{"compound": "Co diffusion along the Σ9 (221)[1-10] STGB in fcc Cu", "method": "DFT (PBEsol)", "remark": "the same calculation in r2SCAN missed its lab check", "ΔE_sub of Co relative to the most stable Co state there [eV]": 0.00, "energy of the Co–vacancy pair on the Cu lattice sites above the Co ground-state configuration there [eV]": 0.88, "energy penalty for Co as an interstitial or interstitialcy relative to its most stable state there [eV]": 0.96}
{"compound": "volume diffusion of Co in BCC Nb", "method": "DFT (PBEsol)", "remark": "the same calculation in r2SCAN missed its lab check", "ΔE_sub of Co relative to the most stable Co state there [eV]": 0.00, "energy penalty for Co as an interstitial or interstitialcy relative to its most stable state there [eV]": 2.20}